Calculated properties

| Crystal | System | Functional | Remark | Lower end of the band's harmonic frequency range [cm^-1] | Harmonic wavenumber of the highest mode in the band [cm^-1] | ω_harm for an E-field along the surface normal [cm^-1] | Infrared absorption wavenumber (harmonic approx., in-plane field) [cm^-1] |
|---|---|---|---|---|---|---|---|
| hydroxylated α-cristobalite SiO₂(101) (single silanols, 4.9 OH/nm²) | band of the bend of OH bonded to Si (mixed with the Si-O stretch of OH bonded to Si; 2 modes per cell) at the reacting site before the step O-SiMe3* + ZnEt2 → O-ZnEt* + SiMe3Et (earlier: SiMe3(NMe2) binds at O-H and loses NMe2 as HNMe2), cell area 1.6 nm² | r2SCAN+rVV10 | such values missed their lab check in r2SCAN+rVV10 | 889 | 902 | 902 | 897 |